Computed values

Q: What does DFT (PBE) give for Tl$_{2}$CuTaSe$_{4}$ in Fddd, no. 70?
A: The hole mass in the heaviest direction is 3.64 mₑ, the density-of-states mass of the holes is 2.15 mₑ, the holes' distance to the next band at their edge is 0.52 eV and the holes' least distance to the next band, among the states near their edge is 0.26 eV.

Task: estimate the r2SCAN meta-GGA result for hafnium titanate in P2/c, no. 13.
Answer: computed least direct gap 3.42 eV

Q: What does r²SCAN+D4 give for scandium oxyiodide in P2$_{1}$/c, no. 14?
A: The density is 4.53 g/cm³ and the energy above competing phases is 7 meV/atom.

Task: estimate the r2SCAN meta-GGA result for LiMgPt in F$\bar{4}$3m, no. 216.
Answer: share of sunlight that a flat surface absorbs 39 %, plasmonic quality −ε1/ε2 at 800 nm 0.24, reflectance at 800 nm 56 %, transmittance of daylight through a film 10 nm thick 26 %, contrast of the reflectance between polarisations at 800 nm 0 points and ratio of the second-greatest to the greatest of the three principal plasma energies 1